Computed values

LDA gives Hf3ZrO8 (P-42m) a mean electron effective mass of 0.83 m_e. PBE gives a 2D sheet of BiI3 an ionization energy of 6.61 eV. PBEsol gives Mg2HgZnTe4 (Cm) a mean distance from the Te site to its 4 nearest neighbours of 2.759 Å. PBEsol gives N3NbTi2 (I4/mmm) (biaxially strained by +2.25% in the (001) plane) a density of states within about 0.2 eV of the Fermi level of 0.449 states/eV per atom, an energy relative to the unstrained cell of 20.89 meV/atom and a mean in-plane stress, positive in tension of 14.53 GPa. PBEsol predicts that K3Nb2O9Ta (P4mm) has a lattice constant a of 3.978 Å, a lattice constant c of 12.08 Å, a density of 5.453 g/cm³, a mean distance to the nearest neighbour of 2.111 Å, a shortest distance from O to its first shell of neighbours of 1.891 Å and a longest distance from O to its first shell of neighbours of 2.135 Å. PBE predicts that Ge3Mg2O8 (P6_3mc) has a density of 4.719 g/cm³, a mean distance to the nearest neighbour of 1.936 Å, a lattice constant a of 5.832 Å, a lattice constant c of 9.424 Å and a mean distance from the Ge site to its 6 nearest neighbours of 1.942 Å. LDA gives B2 AlRu (remark: without LO-TO splitting) a highest zone-center phonon frequency of 326 cm-1. PBE+D3(BJ) predicts that ordered In0.25Al0.75As0.75Sb0.25 (Ima2) (fixed GaAl3As3Sb cell) has a mean electron effective mass of 0.15 m_e. AM05 gives C54 Al2Ru (+2% uniaxial deformation along [100]) (remark: without LO-TO splitting) a highest zone-center phonon frequency of 466 cm-1. PBE gives Au2Br5Cs2F (Fmm2) a density of 5.015 g/cm³, a mean distance to the nearest neighbour of 2.663 Å, a lattice constant a of 11.17 Å, a lattice constant b of 11.81 Å, a lattice constant c of 10.83 Å and a mean distance from the F site to its first shell of neighbours of 2.036 Å. PBEsol predicts that ordered Mg0.5Zn0.5O (R-3m) (biaxially strained by +1.6% in the (0001) plane) has a lowest optical phonon at the zone centre (negative if imaginary) of 157.6 cm⁻¹. PBE+D3(BJ) gives O2SnZn (P4mm) (remark: doubtful) a hole mass (harmonic mean over directions) of 1.005 m_e. PET-OMat-S (machine-learned potential) gives NbAlBi (Cc) a volume of 22.2 Å³/atom. PBE predicts that YAl3N4 (C2/m) has a density of 4.487 g/cm³, a mean distance to the nearest neighbour of 2.034 Å, a lattice constant a of 9.968 Å, a lattice constant b of 3.006 Å, a lattice constant c of 5.627 Å and a β of the conventional cell of 97.39 °. PET-MAD-S 1.6 (machine-learned potential) gives ZrCuPb2 (P4/nmm) a volume of 21.8 Å³/atom. r2SCAN gives ordered Cd0.25Hg0.25Zn0.5S (P3m1) a lattice constant a of 3.970 Å, a lattice constant c of 26.43 Å, a density of 5.267 g/cm³, a mean distance to the nearest neighbour of 2.398 Å, a shortest distance from Cd to its first shell of neighbours of 2.506 Å and a longest distance from Cd to its first shell of neighbours of 2.534 Å. BLYP predicts that Ta (Im-3m) (at 2 GPa) has a bulk modulus of 195 GPa. In experiments on Ta (Im-3m) at ambient pressure, the bulk modulus is 205.7 GPa (isothermal, piston-cylinder compression). PBE gives IrPdTi6 (P-6m2) a density of states within about 0.2 eV of the Fermi level of 1.475 states/eV per atom. PBE predicts that ordered Mg0.75Zn0.25Se0.25Te0.75 (R3m) has a hole mass (harmonic mean over directions) of 0.320 m_e. PET-OMat-S (machine-learned potential) gives ordered Zr0.25Hf0.75Si (Pmm2) (remark: without LO-TO splitting) a highest zone-center phonon frequency of 346 cm-1. r2SCAN gives N8Si5Zr (R-3m) a hole mass (harmonic mean over directions) of 0.653 m_e. PBEsol gives SSeSn3Te (I4mm) a density of 6.016 g/cm³, a mean distance to the nearest neighbour of 2.847 Å, a lattice constant a of 4.259 Å, a lattice constant c of 18.10 Å and a mean distance from the Sn site to its 6 nearest neighbours of 3.019 Å. PBE predicts that Ga5SbSe4Te5 (Cm) (remark: doubtful: it includes the strain energy of another functional's geometry) has a formation energy of -0.27 eV/atom. MS2 predicts that OPb (Fm-3m) (remark: doubtful: it includes the strain energy of another functional's geometry) has an energy relative to the Cmce structure of 148.3 meV/atom.